amorphous Ga-Zn oxide (Ga:Zn = 5:1), O atom (bonded to 3 Ga; 3.21 Å from the defect) at interstitial H (charge +1; as a hydroxyl; nearest metals Ga at 2.3 Å, Zn at 2.3 Å, Ga at 2.7 Å, Ga at 3.0 Å and Ga at 3.6 Å) | LAK on r2SCAN geometries (remark: such values missed their lab check; a learned potential made the glass) | quadrupole coupling C_Q of ¹⁷O: 6.01 MHz
SrZrO₃ (perovskite, 8 f.u.) with Na-for-Sr substitution (×2) and O vacancy (×1), configuration: lowest-energy found, stress: none, space group: Pm, axes: pseudocubic (a ≤ b ≤ c) | r2SCAN+rVV10 (remark: not checked against measurements) | lattice constant a: 4.066 Å | lattice constant b: 4.084 Å | lattice constant c: 4.111 Å | volume per formula unit: 68.25 Å³ | mean bond angle at the anions that join octahedra: 155.1 degrees | largest deviation of a cell angle from 90°: 0.5 degrees
t-Hf₀.₅Zr₀.₅O₂ (100) slab in vacuum (P42/nmc, 8 cation layers), alternating Hf/Zr planes, NH replacing O at a coverage of 1 per 37 Å² per side, indexed to a 3.6 × 3.6 × 5.2 Å cell | r2SCAN+rVV10 (remark: not checked against measurements; it may have no barrier to the lower form; only metastable) | change from the bulk in the spacing between cation layers 1 and 2 (counted from the surface, mean of both faces): -15.9 % | change from the bulk in the spacing between cation layers 2 and 3 (counted from the surface, mean of both faces): 5.3 % | change from the bulk in the spacing between cation layers 3 and 4 (counted from the surface, mean of both faces): 1.3 % | change from the bulk in the spacing between cation layers 4 and 5 (counted from the surface, mean of both faces): -1.7 %
HF-covered tetragonal SrTiO₃(001), SrO-terminated, at 9.9 HF per nm², starting from the bare surface, removal of one surface atom as H2O(g), 1.21 nm² surface cell | RPBE//r2SCAN+rVV10 (remark: not checked against measurements; a rebuilt layer, which a real surface needn't reach; an upper bound) | removal energy (at the easiest site found, with any ligands taken from the surface): 0.25 eV
conversion of adsorbed PtF₆ and adsorbed boron into adsorbed PtF₅ and adsorbed BF on Pt(111) | rev-vdW-DF2 | Pt-F distance in the transition state (breaking bond): 2.01 Å | F-B distance in the transition state (forming bond): 2.23 Å | magnitude of the transition state's imaginary frequency (rigid slab): 27 cm-1 | net Bader charge on the adsorbate in the transition state: -0.33 e | zero-point correction to the forward barrier: -0.02 eV
zinc-blende GaAs (F-43m), Zr on Ga's site, neutral, 1 unpaired electron, 1e20 defects/cm³ | r2SCAN + T-matrix and Boltzmann transport (remark: this method missed its lab check; leaves out scattering by the defect's spin or reorientation) | mean phonon-defect scattering rate from the mass change alone (0.5 THz): 0.0011 ns⁻¹ | mean phonon-defect scattering rate from the mass change alone (1 THz): 0.022 ns⁻¹ | mean phonon-defect scattering rate from the mass change alone (1.5 THz): 0.20 ns⁻¹ | mean phonon-defect scattering rate from the mass change alone (2 THz): 2.0 ns⁻¹ | mean phonon-defect scattering rate from the mass change alone (3 THz): 3.0 ns⁻¹ | mean phonon-defect scattering rate from the mass change alone (4 THz): 0.55 ns⁻¹
alpha-GeTe, point defect N_Te, using elemental reference phases for the atomic chemical potentials | HSE06 (remark: not checked against measurements) | formation energy with Fermi level at valence band top (charge -3): 2.68 eV
clean (2×1)-reconstructed Si₀.₅Ge₀.₅(001) under −2.0% epitaxial strain, matched to Si, reaction BH3(g) → BH2* + H* (dissociative adsorption; BH2 goes to the Ge atom and H to the Si atom) at the two atoms of one dimer (bare Si and bare Ge), 2.36 nm² surface cell | RPBE//r2SCAN+rVV10 (remark: r2SCAN+rVV10 missed its lab check on barriers; one random arrangement of the alloy; other bonds change too) | reverse barrier: 0.18 eV
amorphous phase of In-Ga-Zn-O with 3:1:1 cation stoichiometry, no defects introduced | r2SCAN (remark: such values missed their lab check, which had only other elements; a learned potential made the glass) | mean size of the quadrupole coupling C_Q of ¹¹⁵In (mean over 8 quenched samples): 201 MHz | mean size of the quadrupole coupling C_Q of ¹¹⁵In (lowest of 8 quenched samples): 186 MHz | mean size of the quadrupole coupling C_Q of ¹¹⁵In (highest of 8 quenched samples): 214 MHz | scatter (1σ) of the mean size of the quadrupole coupling C_Q of ¹¹⁵In (over 8 quenched samples): 9 MHz
amorphous In-Ga-Zn oxide (In:Ga:Zn = 2:1:3), O atom (neighbours Ga at 1.87 Å (which has 4 O), Zn at 2.03 Å (4 O), In at 2.06 Å (3 O), Zn at 2.17 Å (4 O); 3.27 Å from the defect) at an O vacancy (charge +2; the missing O was bonded to 2 In and 2 Zn; nearest metals In at 2.4 Å, In at 2.4 Å, Zn at 2.6 Å, Zn at 3.4 Å and Zn at 3.5 Å) | r2SCAN (remark: such values missed their lab check; a learned potential made the glass) | quadrupole coupling C_Q of ¹⁷O: -3.68 MHz | field-gradient asymmetry η: 0.46
Ta2AlC (P63/mmc), interstitial Rh | PBEsol on r2SCAN geometries (remark: not checked against measurements) | solution energy (against bulk Rh): 0.33 eV
free-standing porous graphene (ten atoms of two edge-sharing hexagons removed, all 8 rim atoms singly H-terminated) with one H₂S molecule on it | HSE06-D3(BJ) on r2SCAN+rVV10 geometries (remark: r2SCAN+rVV10 missed its lab check on the few such cases measured) | adsorption energy (in its physisorption well, negative if bound): -0.277 eV
interstitial C near the interface of Al2O3 on 4H-SiC(0001), 1.7 Å into the amorphous Al2O3 from interface 2, the C face, (000-1), of 4H-SiC against Al2O3, bonded to 1 Al + 2 O at charge 0, bonded to 2 Al + 1 O at charge -4 | HSE06 (remark: one site in one model; involves a charge that breaks a bond of the interface's own; the defect moves or rebonds away from this site) | net spin moment (charge state -3): 1 μB | length of the C atom's shortest bond, to O (charge state -3): 1.200 Å | intrinsic atomic orbital (IAO) charge of the C atom (charge state -3): 0.07 e | largest Hirshfeld spin of one atom, on C (charge state -3): 0.43 μB
an O vacancy near the interface of Al2O3 on In0.5Ga0.5As(110), 0.8 Å into the amorphous Al2O3 from interface 2, the lower (110) face of In0.5Ga0.5As against Al2O3, at a site bonded to 2 Al + 1 Ga | HISS (remark: one site in one model; one charge is only metastable; includes a wider rearrangement of the stack; the same calculation in HSE06 missed its lab check) | transition level above valence band of In0.5Ga0.5As (0/-1): 0.91 eV
gas-phase protolysis Ru(dmpd)2 + HI → Ru(dmpd)I + Hdmpd, Hdmpd: 2,4-dimethyl-1,3-pentadiene, dmpd: 2,4-dimethylpentadienyl | ωB97X-D3(BJ) | transition-state entropy at 298 K and 1 bar (relative to the separated reactants, singlet path, step 2 of 2): -143.5 J/(mol K) | zero-point contribution to the transition-state enthalpy (relative to the separated reactants, singlet path, step 2 of 2): 16.0 kJ/mol
LaCl₃ (bulk) (P63/m), etch reaction LaCl3(s) + 3 CF3COOH(g) → La(CF3COO)3(g) + 3 HCl(g) | ωB97M-V//r2SCAN+rVV10 (remark: only r2SCAN+rVV10 has a lab check's verdict) | overall reaction energy per atom removed: 3.18 eV
insertion reaction VOCl₃ + SiF₂ → VO(SiClF₂)Cl₂ in the gas phase | ωB97X-D3(BJ) (remark: a species has a lower, rearranged form) | V-Cl distance (broken bond, in the product): 3.67 Å | V-Cl Mayer bond order (broken bond, in the product): 0.04 | V-Si distance (new bond in the product): 2.42 Å | V-Si Mayer bond order (new bond in the product): 0.88 | Si-Cl distance (new bond in the product): 2.02 Å | Si-Cl Mayer bond order (new bond in the product): 1.24
gaseous BiMe3, name: trimethylbismuth | binary-encounter-Bethe (BEB) theory on G0W0 levels//ωB97X-D3(BJ) (remark: not checked against measurements) | total electron-impact ionization cross section at 70 eV: 15.3 Å² | total electron-impact ionization cross section at 100 eV: 14.4 Å² | total electron-impact ionization cross section at 200 eV: 10.9 Å² | total electron-impact ionization cross section at 500 eV: 6.13 Å² | total electron-impact ionization cross section at 1000 eV: 3.65 Å²
(0001) surface of β-Si₃N₄ covered with NH₂ (6.0 nm⁻²) and NH (6.0 nm⁻²), reaction N-H* + AlH3(NEtMe2) → N-AlH2(NEtMe2)* + H2 (first ligand exchange), 1.50 nm² supercell | RPBE//r2SCAN+rVV10 (remark: not checked against measurements) | adsorption energy before reaction (negative if bound): -0.01 eV | reaction energy (from the separated reactants to the separated products): -0.25 eV | reaction energy (from the separated reactants to the separated products, at the best site found): -0.17 eV | reaction energy (from the separated reactants to the adsorbed products, before desorption): 0.20 eV
the aqueous conversion of [Ta(C9H6NO)(OH)4] (distorted octahedral, singlet, ligand bound by 1 phenolic O and 1 ring N) to [Ta(C9H7NO)(OH)5] (octahedral, singlet, ligand bound by 1 phenolic O, protonated at ring N), balanced by liquid water; ligand, in any protonation state: 8-hydroxyquinolinate | ωB97M-V/SMD//B3LYP-D4 with no outer waters (remark: not checked against measurements) | standard Gibbs energy change at 25 °C: 28.9 kJ/mol
α-cristobalite SiO₂(101) slab bearing 4.9 single silanols (≡Si-OH) per square nanometer of surface, band of the Si-O stretch of OH bonded to Si (mixed with the motion of the slab's own bonds; bend of OH bonded to Si; the lower in wavenumber of 2 such; one mode per cell) at the reacting site after the step O-HfI3* + H2S → O-HfI2(SH)* + HI (earlier: HfI4 binds at O-H and loses I as HI), cell area 1.6 nm² | r2SCAN+rVV10 (remark: such values missed their lab check in r2SCAN+rVV10; the product may have lower forms) | harmonic wavenumber: 947 cm-1 | harmonic wavenumber with D in place of H: 956 cm-1
fluorinated monoclinic ZrO2(001), with 7.5 bridging F per nm², etch step HBr(g) → Br (on 1 Zr) + H (on 1 O) (HBr splitting its H-Br bond, starting over Zr and O), 1.07 nm² surface cell | r2SCAN+rVV10 | zero-point correction to the reaction energy (from the separated reactants to the product): 0.14 eV
bare, unpassivated (0001) surface of the α polymorph of Al₂O₃, surface Al atom (bonded to 3 O, and to Si of the adsorbate; 0.5 Å above the adsorbate-free surface's top heavy atom) beside intact adsorbed SiH2, at a coverage of 0.73/nm² | r2SCAN on r2SCAN+rVV10 geometries (remark: at best metastable, as a reacted form is lower) | Bader charge of Al (ground state): 2.34 e | Bader charge of Al (with the core hole, counting its charge): 2.16 e
monoclinic HfO₂(001) after fluorination, with 7.6 F atoms/nm² in bridge sites, C atom (in C4F5; bonded to 2 C and F) of reacted hexafluorobutadiene (split into C4F5 (on Hf and O) and F (on Hf)), at a coverage of 0.95/nm² | HSE06 ΔSCF on r2SCAN+rVV10 geometries (remark: its lab check passed, but had no case like this; one of several forms of this termination; the surface is metastable, as it has a lower form; other products may be lower) | core-level C 1s binding energy (from the vacuum level of the adsorbate-free surface, calibrated to one measured line): 293.51 eV